According to r2SCAN+SOC, MoTa2Si (Ama2, orthorhombic) has an average volume per atom of 15.8 Å³/atom.
At the DFT (PBEsol) level, TiSi2C3 (I-4m2, tetragonal) (-0.75% strain applied along the [001] axis) shows an average volume per atom of 11.1 Å³/atom.
At the vdW-DF3-opt2 level, GaAlBaO4 (P1, triclinic) shows an average volume per atom of 15.5 Å³/atom.
According to DFT (PBEsol), Ca2SrSiCl2 (Immm, orthorhombic) (remark: doubtful: it relaxed to a cell whose proportions differ from the given one's by over 8%) has an average volume per atom of 26.8 Å³/atom.
According to BEEF-vdW, Tl2YLaS4 (P2/m, monoclinic) has an average volume per atom of 28.7 Å³/atom.
At the DFT (PBEsol) level, ordered Cs0.4Li0.6I (C2/m, monoclinic) shows an average volume per atom of 37.3 Å³/atom.
According to r2SCAN meta-GGA, CuAu-ordered Ga0.5Al0.5N (P-4m2, tetragonal) (at 3 gigapascals) has an average volume per atom of 10.8 Å³/atom.
At the r2SCAN meta-GGA level, PbHg2GeP4 (I-4, tetragonal) shows an average volume per atom of 24.7 Å³/atom.